Q: What does r2SCAN+U give for GaCrWO6 (gallium chromium tungsten oxide) (#102) (at T = 600 K)?
A: The frequency at 50% cumulative lattice thermal conductivity for 100 nm grains is 90 cm^-1 and the frequency at 90% cumulative lattice thermal conductivity for 100 nm grains is 272 cm^-1.

Q: What does r2SCAN+SOC give for tetragonal OPt (remark: The undoped crystal's own electrons and holes change the coefficient by 10 μV/K or more up to 10²⁰ per cm³ at 300 K, up to 10²¹ at 600 K and up to 10²¹ at 900 K, and the second set's often at heavier doping and lower temperature too. Those values hang on the overlap, and on giving electrons and holes the same relaxation time. r2SCAN can close a real gap)?
A: The undoped Seebeck coefficient at 300 K is 19 uV/K, the undoped Seebeck coefficient at 600 K is 49 uV/K and the undoped Seebeck coefficient at 900 K is 54 uV/K.